Simulation summary

r²SCAN+rVV10 run on O2 adsorbed on hydroxylated β-Ga2O3(010), with 5.8 terminal OH and 5.8 bridging OH per nm², coverage 0.73 per nm², intact finished: closest-contact distance between adsorbate O and surface Ga atoms not bonded to each other = 2.87 Å, largest change in d(O–O) from the free to the adsorbed molecule = 0.001 Å